With r²SCAN+rVV10, we obtain for CuInAlTe4 (copper indium aluminum telluride) [C222_1] an E_f of -0.36 eV per atom.